Computed values

## AlHfPt5 (P4/mmm)
DFT-r2SCAN results
Drude plasma energy ħΩ_p: 4.33 eV
rms band velocity at the Fermi level: 6.49 ×10⁵ m/s
bulk resistivity × electron mean free path: 19.0 ×10⁻¹⁶ Ω m²
ħω_p,min: 3.00 eV
max. plasma freq.: 4.86 eV
ρλ product along the best axis: 15.3 ×10⁻¹⁶ Ω m²

## Cl6SnTlV (P312)
r²SCAN+U+rVV10 results
vanadium 3d occupation number per atom: 3.4
centre of gravity of the occupied V 3d states with respect to the top of the valence band: -2.47 eV
chlorine 3p occupation number per atom: 5.4
centre of gravity of the occupied Cl 3p states with respect to the top of the valence band: -3.17 eV

## lanthanum magnesium titanate (La2MgTiO6) (C2/m)
DFT-r2SCAN results
lanthanum 5d occupation number per atom: 1.1
centre of gravity of the occupied La 5d states with respect to the top of the valence band: -2.43 eV
lanthanum 4f occupation number per atom: 0.2
centre of gravity of the occupied La 4f states with respect to the top of the valence band: -1.50 eV
titanium 3d occupation number per atom: 1.9
centre of gravity of the occupied Ti 3d states with respect to the top of the valence band: -2.90 eV

## SrYMg6 (Amm2)
DFT-r2SCAN results
real part of the dielectric constant at a wavelength of 633 nm: -14
imaginary part of the dielectric function at 633 nm: 12

## CrSe4V (P2/m)
r²SCAN+rVV10 results
mean Bader charge on chromium atoms: 1.20 e
mean Bader charge on vanadium atoms: 1.44 e
mean Bader charge on selenium atoms: -0.66 e

## Au10LaPt2 (Fmmm)
DFT-r2SCAN results
mean Bader charge on lanthanum atoms: 1.87 e
mean Bader charge on platinum atoms: -0.23 e
mean Bader charge on gold atoms: -0.14 e

## BiSb3Sn4 (Pm-3m)
r²SCAN+rVV10 results
tin 5s occupation number per atom: 1.6
occupied Sn 5s band center relative to the Fermi level: -6.84 eV
tin 5p occupation number per atom: 2.3
occupied Sn 5p band center relative to the Fermi level: -3.33 eV
bismuth 6s occupation number per atom: 1.7
occupied Bi 6s band center relative to the Fermi level: -10.95 eV

## PdSnSe (P213), 119Sn Mössbauer spectrum
DFT-r2SCAN results
Sn isomer shift relative to CaSnO3 or SnO2: 2.28 mm/s
ΔE_Q(Sn): -1.29 mm/s
V_zz(Sn): 15.5 ×10²¹ V/m²
asymmetry parameter of the electric field gradient at Sn: 0.00